First-principles data

At the r²SCAN+rVV10 level, non-crystalline Ti–Ta–Zn–O (24.8 at.% Ti, 4.8 at.% Ta, 4.4 at.% Zn and 66 at.% O) (remark: a learned potential made the glass) shows an average O Born effective charge Z* of -2.59 e, an average Ta Born effective charge Z* of 6.34 e, an average Ti Born effective charge Z* of 5.24 e and an average Zn Born effective charge Z* of 2.42 e.
At the r²SCAN+rVV10 level, amorphous Al39Ta36Ti25 oxide (remark: a learned potential made the glass) shows an average Al Born effective charge Z* of 3.18 e, an average O Born effective charge Z* of -2.25 e, an average Ta Born effective charge Z* of 5.75 e and an average Ti Born effective charge Z* of 4.66 e.
At the r²SCAN+rVV10 level, amorphous As29Ge23S24Se24 (remark: a learned potential made the glass) shows an average As Born effective charge Z* of 0.52 e, an average Ge Born effective charge Z* of 2.42 e, an average S Born effective charge Z* of -1.63 e and an average Se Born effective charge Z* of -1.28 e.
According to r²SCAN+rVV10, amorphous Se (remark: a learned potential made the glass) has an average Se Born effective charge Z* of 0.00 e.
According to r²SCAN+rVV10, amorphous Ti38Zr34Ta28 oxide (remark: a learned potential made the glass) has an average O Born effective charge Z* of -2.55 e, an average Ta Born effective charge Z* of 6.09 e, an average Ti Born effective charge Z* of 5.02 e and an average Zr Born effective charge Z* of 5.39 e.
At the r²SCAN+rVV10 level, non-crystalline Si–B–Ba–O–N (23.8 at.% Si, 10.4 at.% B, 4.2 at.% Ba, 49.9 at.% O and 11.7 at.% N) (remark: a learned potential made the glass) shows an average B Born effective charge Z* of 2.10 e, an average Ba Born effective charge Z* of 2.60 e, an average N Born effective charge Z* of -1.99 e, an average O Born effective charge Z* of -1.71 e and an average Si Born effective charge Z* of 3.20 e.
According to r²SCAN+rVV10, amorphous Ta91Hf9 oxide (remark: a learned potential made the glass) has an average Hf Born effective charge Z* of 5.31 e, an average O Born effective charge Z* of -2.48 e and an average Ta Born effective charge Z* of 6.14 e.
At the r²SCAN+rVV10 level, non-crystalline Zr–Hf–Lu–Ti–O (17.3 at.% Zr, 9.9 at.% Hf, 4.1 at.% Lu, 2.7 at.% Ti and 66 at.% O) (remark: a learned potential made the glass) shows an average Hf Born effective charge Z* of 5.01 e, an average Lu Born effective charge Z* of 3.81 e, an average O Born effective charge Z* of -2.54 e, an average Ti Born effective charge Z* of 4.83 e and an average Zr Born effective charge Z* of 5.18 e.
According to r²SCAN+rVV10, non-crystalline Si–Al–O–N (24.1 at.% Si, 17.5 at.% Al, 26.3 at.% O and 32.1 at.% N) (remark: a learned potential made the glass) has an average Al Born effective charge Z* of 2.77 e, an average N Born effective charge Z* of -2.28 e, an average O Born effective charge Z* of -1.97 e and an average Si Born effective charge Z* of 3.19 e.
According to r²SCAN+rVV10, non-crystalline Si–Zr–Te–O (11.7 at.% Si, 5 at.% Zr, 16.7 at.% Te and 66.7 at.% O) (remark: a learned potential made the glass) has an average O Born effective charge Z* of -2.03 e, an average Si Born effective charge Z* of 3.64 e, an average Te Born effective charge Z* of 4.04 e and an average Zr Born effective charge Z* of 5.16 e.
According to r²SCAN+rVV10, non-crystalline Al–Y–O (32.8 at.% Al, 7.2 at.% Y and 60 at.% O) (remark: a learned potential made the glass) has an average Al Born effective charge Z* of 2.73 e, an average O Born effective charge Z* of -1.93 e and an average Y Born effective charge Z* of 3.62 e.
At the r²SCAN+rVV10 level, amorphous Al71La15Ba14 oxynitride with 32% N (remark: a learned potential made the glass) shows an average Al Born effective charge Z* of 2.51 e, an average Ba Born effective charge Z* of 2.69 e, an average La Born effective charge Z* of 3.93 e, an average N Born effective charge Z* of -2.41 e and an average O Born effective charge Z* of -2.14 e.
At the r²SCAN+rVV10 level, non-crystalline Nb–Ta–O (14.3 at.% Nb, 14.3 at.% Ta and 71.4 at.% O) (remark: a learned potential made the glass) shows an average Nb Born effective charge Z* of 6.25 e, an average O Born effective charge Z* of -2.54 e and an average Ta Born effective charge Z* of 6.43 e.
According to r²SCAN+rVV10, non-crystalline Hf–Al–O (22.4 at.% Hf, 13.1 at.% Al and 64.5 at.% O) (remark: a learned potential made the glass) has an average Al Born effective charge Z* of 2.99 e, an average Hf Born effective charge Z* of 4.84 e and an average O Born effective charge Z* of -2.29 e.
According to r²SCAN+rVV10, non-crystalline GeTeSe (atomic ratio Ge:Te:Se = 24:14:62) (remark: a learned potential made the glass) has an average Ge Born effective charge Z* of 2.41 e, an average Se Born effective charge Z* of -1.03 e and an average Te Born effective charge Z* of 0.43 e.
According to r²SCAN+rVV10, amorphous Hf64Si36 oxide (remark: a learned potential made the glass) has an average Hf Born effective charge Z* of 4.78 e, an average O Born effective charge Z* of -2.16 e and an average Si Born effective charge Z* of 3.55 e.
At the r²SCAN+rVV10 level, amorphous Nb47Ti38Si15 oxide (remark: a learned potential made the glass) shows an average Nb Born effective charge Z* of 6.09 e, an average O Born effective charge Z* of -2.41 e, an average Si Born effective charge Z* of 4.07 e and an average Ti Born effective charge Z* of 5.09 e.
According to r²SCAN+rVV10, non-crystalline Ti–Si–Nb–O (11.7 at.% Ti, 10.5 at.% Si, 9.5 at.% Nb and 68.3 at.% O) (remark: a learned potential made the glass) has an average Nb Born effective charge Z* of 5.87 e, an average O Born effective charge Z* of -2.23 e, an average Si Born effective charge Z* of 3.91 e and an average Ti Born effective charge Z* of 4.73 e.
At the r²SCAN+rVV10 level, non-crystalline Si–Al–O–N (39.6 at.% Si, 3 at.% Al, 5.2 at.% O and 52.3 at.% N) (remark: a learned potential made the glass) shows an average Al Born effective charge Z* of 2.88 e, an average N Born effective charge Z* of -2.44 e, an average O Born effective charge Z* of -2.08 e and an average Si Born effective charge Z* of 3.28 e.
At the r²SCAN+rVV10 level, non-crystalline Ge–In–Sn–Zn–O (11 at.% Ge, 10.6 at.% In, 10.6 at.% Sn, 4.4 at.% Zn and 63.4 at.% O) (remark: a learned potential made the glass) shows an average Ge Born effective charge Z* of 3.51 e, an average In Born effective charge Z* of 3.32 e, an average O Born effective charge Z* of -1.99 e, an average Sn Born effective charge Z* of 3.99 e and an average Zn Born effective charge Z* of 2.21 e.
According to r²SCAN+rVV10, non-crystalline Zr–Si–O (23.3 at.% Zr, 10 at.% Si and 66.7 at.% O) (remark: a learned potential made the glass) has an average O Born effective charge Z* of -2.28 e, an average Si Born effective charge Z* of 3.56 e and an average Zr Born effective charge Z* of 4.98 e.
At the r²SCAN+rVV10 level, non-crystalline Ta–Ti–Ge–O (14.2 at.% Ta, 11.8 at.% Ti, 5 at.% Ge and 69 at.% O) (remark: a learned potential made the glass) shows an average Ge Born effective charge Z* of 4.06 e, an average O Born effective charge Z* of -2.43 e, an average Ta Born effective charge Z* of 6.24 e and an average Ti Born effective charge Z* of 4.99 e.
At the r²SCAN+rVV10 level, amorphous Hf64Lu30Ti6 oxide (remark: a learned potential made the glass) shows an average Hf Born effective charge Z* of 4.90 e, an average Lu Born effective charge Z* of 3.79 e, an average O Born effective charge Z* of -2.45 e and an average Ti Born effective charge Z* of 4.59 e.
At the r²SCAN+rVV10 level, non-crystalline Si–O–N (34.7 at.% Si, 56.8 at.% O and 8.5 at.% N) (remark: a learned potential made the glass) shows an average N Born effective charge Z* of -1.94 e, an average O Born effective charge Z* of -1.66 e and an average Si Born effective charge Z* of 3.18 e.